Computed values

compound & symmetry & case & functional & remark & result \\
\hline
Al4 Zr5 & P6_3/mcm & relaxed using the r2SCAN functional & PBEsol & - & specific Sharvin conductance, (0001) plane 0.519 ×10¹⁵ S/m²; specific Sharvin conductance, (10-10) plane 0.287 ×10¹⁵ S/m²; specific Sharvin conductance, (11-20) plane 0.287 ×10¹⁵ S/m²; specific Sharvin conductance, (10-11) plane 0.475 ×10¹⁵ S/m² \\
Al2 C1 Nb3 & P4_132 & relaxed using the r2SCAN functional & r2SCAN & - & specific Sharvin conductance, (001) plane 0.221 ×10¹⁵ S/m²; specific Sharvin conductance, (110) plane 0.211 ×10¹⁵ S/m²; specific Sharvin conductance, (111) plane 0.211 ×10¹⁵ S/m² \\
CsTe2O6 & Fd-3m & r2SCAN structure & PBEsol & - & specific Sharvin conductance, (001) plane 0.0489 ×10¹⁵ S/m²; specific Sharvin conductance, (110) plane 0.0531 ×10¹⁵ S/m²; specific Sharvin conductance, (111) plane 0.0544 ×10¹⁵ S/m² \\
B1 Pd4 Sr1 & Pnma & r2SCAN-optimized geometry with lattice parameters b < a < c & HSE06 & - & specific Sharvin conductance, (001) plane 0.218 ×10¹⁵ S/m²; specific Sharvin conductance, (100) plane 0.412 ×10¹⁵ S/m²; specific Sharvin conductance, (010) plane 0.287 ×10¹⁵ S/m²; specific Sharvin conductance, (110) plane 0.342 ×10¹⁵ S/m²; specific Sharvin conductance, (101) plane 0.376 ×10¹⁵ S/m²; specific Sharvin conductance, (011) plane 0.279 ×10¹⁵ S/m² \\
Ca2 Ge2 Sn1 & P4/mbm & relaxed using the r2SCAN functional & r2SCAN & - & specific Sharvin conductance, (001) plane 0.252 ×10¹⁵ S/m²; specific Sharvin conductance, (100) plane 0.403 ×10¹⁵ S/m²; specific Sharvin conductance, (110) plane 0.389 ×10¹⁵ S/m²; specific Sharvin conductance, (101) plane 0.354 ×10¹⁵ S/m²; specific Sharvin conductance, (111) plane 0.370 ×10¹⁵ S/m² \\
WRh3 & P63/mmc & - & PBEsol & not checked against measurements & specific Sharvin conductance, (0001) plane 0.796 ×10¹⁵ S/m²; specific Sharvin conductance, (10-10) plane 0.657 ×10¹⁵ S/m²; specific Sharvin conductance, (11-20) plane 0.653 ×10¹⁵ S/m²; specific Sharvin conductance, (10-11) plane 0.811 ×10¹⁵ S/m²; ⟨G/A⟩ in the ballistic limit, averaged over all plane normals 0.755 ×10¹⁵ S/m² \\
orthorhombic BaNi2P4 & - & structure optimized with r2SCAN, axes chosen so that c > b > a & r2SCAN + SOC & - & specific Sharvin conductance, (111) plane 0.338 ×10¹⁵ S/m² \\
Pd1 Sn4 & Ccce & r2SCAN-relaxed structure, c < a < b & r2SCAN + SOC & - & specific Sharvin conductance, (111) plane 0.372 ×10¹⁵ S/m² \\
B2 MgAg & Pm-3m & - & r2SCAN & not checked against measurements & specific Sharvin conductance, (001) plane 0.792 ×10¹⁵ S/m²; specific Sharvin conductance, (110) plane 0.799 ×10¹⁵ S/m²; specific Sharvin conductance, (111) plane 0.850 ×10¹⁵ S/m²; ⟨G/A⟩ in the ballistic limit, averaged over all plane normals 0.812 ×10¹⁵ S/m² \\
Nb5 O9 Sr2 & P4/mmm & relaxed using the r2SCAN functional & PBEsol & - & specific Sharvin conductance, (001) plane 0.0971 ×10¹⁵ S/m²; specific Sharvin conductance, (100) plane 0.337 ×10¹⁵ S/m²; specific Sharvin conductance, (110) plane 0.311 ×10¹⁵ S/m²; specific Sharvin conductance, (101) plane 0.319 ×10¹⁵ S/m²; specific Sharvin conductance, (111) plane 0.305 ×10¹⁵ S/m² \\
L12 Mg3In & - & relaxed using the r2SCAN functional & r2SCAN + SOC & - & specific Sharvin conductance, (001) plane 0.751 ×10¹⁵ S/m²; specific Sharvin conductance, (110) plane 0.769 ×10¹⁵ S/m²; specific Sharvin conductance, (111) plane 0.763 ×10¹⁵ S/m² \\
Au1 Si1 Y1 & P6_3/mmc & relaxed using the r2SCAN functional & PBEsol & - & specific Sharvin conductance, (0001) plane 0.441 ×10¹⁵ S/m²; specific Sharvin conductance, (10-10) plane 0.370 ×10¹⁵ S/m²; specific Sharvin conductance, (11-20) plane 0.364 ×10¹⁵ S/m²; specific Sharvin conductance, (10-11) plane 0.385 ×10¹⁵ S/m² \\
B4 Ta3 & Immm & structure optimized with r2SCAN, axes chosen so that c > b > a & HSE06 & - & specific Sharvin conductance, (001) plane 0.603 ×10¹⁵ S/m²; specific Sharvin conductance, (100) plane 0.794 ×10¹⁵ S/m²; specific Sharvin conductance, (010) plane 0.699 ×10¹⁵ S/m²; specific Sharvin conductance, (110) plane 0.713 ×10¹⁵ S/m²; specific Sharvin conductance, (101) plane 0.787 ×10¹⁵ S/m²; specific Sharvin conductance, (011) plane 0.693 ×10¹⁵ S/m² \\
fluorite-type PtGa2 & Fm-3m & r2SCAN structure & HSE06 & - & specific Sharvin conductance, (001) plane 0.944 ×10¹⁵ S/m²; specific Sharvin conductance, (110) plane 0.897 ×10¹⁵ S/m²; specific Sharvin conductance, (111) plane 0.943 ×10¹⁵ S/m² \\
full-Heusler Ni2HfSn & Fm-3m & relaxed using the r2SCAN functional & PBEsol & - & specific Sharvin conductance, (001) plane 0.541 ×10¹⁵ S/m²; specific Sharvin conductance, (110) plane 0.557 ×10¹⁵ S/m²; specific Sharvin conductance, (111) plane 0.584 ×10¹⁵ S/m² \\
Hf1 Rh3 & Pm-3m & relaxed using the r2SCAN functional & r2SCAN & - & specific Sharvin conductance, (001) plane 0.991 ×10¹⁵ S/m²; specific Sharvin conductance, (110) plane 1.00 ×10¹⁵ S/m²; specific Sharvin conductance, (111) plane 1.03 ×10¹⁵ S/m² \\
In1 Ir1 Li2 & F-43m & relaxed using the r2SCAN functional & r2SCAN & - & specific Sharvin conductance, (001) plane 0.663 ×10¹⁵ S/m²; specific Sharvin conductance, (110) plane 0.640 ×10¹⁵ S/m²; specific Sharvin conductance, (111) plane 0.635 ×10¹⁵ S/m² \\
Y3Ge4 & Cmcm & r2SCAN structure, axes a < b < c & PBEsol & - & specific Sharvin conductance, (111) plane 0.291 ×10¹⁵ S/m² \\
Al1 Lu2 Ni2 & Immm & structure optimized with r2SCAN, axes chosen so that c > b > a & LAK & - & specific Sharvin conductance, (001) plane 0.525 ×10¹⁵ S/m²; specific Sharvin conductance, (100) plane 0.673 ×10¹⁵ S/m²; specific Sharvin conductance, (010) plane 0.343 ×10¹⁵ S/m²; specific Sharvin conductance, (110) plane 0.593 ×10¹⁵ S/m²; specific Sharvin conductance, (101) plane 0.687 ×10¹⁵ S/m²; specific Sharvin conductance, (011) plane 0.406 ×10¹⁵ S/m² \\
hexagonal pentatitanium trisilicide & - & relaxed using the r2SCAN functional & r2SCAN & - & specific Sharvin conductance, (0001) plane 0.398 ×10¹⁵ S/m²; specific Sharvin conductance, (10-10) plane 0.281 ×10¹⁵ S/m²; specific Sharvin conductance, (11-20) plane 0.279 ×10¹⁵ S/m²; specific Sharvin conductance, (10-11) plane 0.375 ×10¹⁵ S/m² \\
CaCdPb & P-62m & r2SCAN structure & PBEsol & - & specific Sharvin conductance, (0001) plane 0.157 ×10¹⁵ S/m²; specific Sharvin conductance, (10-10) plane 0.180 ×10¹⁵ S/m²; specific Sharvin conductance, (11-20) plane 0.176 ×10¹⁵ S/m²; specific Sharvin conductance, (10-11) plane 0.176 ×10¹⁵ S/m² \\
Bi2 Cu2 O4 Se2 Y1 & I4/mmm & relaxed using the r2SCAN functional & LAK & - & specific Sharvin conductance, (001) plane 0.0210 ×10¹⁵ S/m²; specific Sharvin conductance, (100) plane 0.200 ×10¹⁵ S/m²; specific Sharvin conductance, (110) plane 0.185 ×10¹⁵ S/m²; specific Sharvin conductance, (101) plane 0.198 ×10¹⁵ S/m²; specific Sharvin conductance, (111) plane 0.184 ×10¹⁵ S/m² \\
Ag1 Al1 Li2 & F-43m & - & r2SCAN & not checked against measurements & specific Sharvin conductance, (001) plane 0.850 ×10¹⁵ S/m²; specific Sharvin conductance, (110) plane 0.827 ×10¹⁵ S/m²; specific Sharvin conductance, (111) plane 0.855 ×10¹⁵ S/m²; ⟨G/A⟩ in the ballistic limit, averaged over all plane normals 0.844 ×10¹⁵ S/m² \\
HfOsSi & Ima2 & r2SCAN structure, axes c < a < b & HSE06 & - & specific Sharvin conductance, (111) plane 0.224 ×10¹⁵ S/m² \\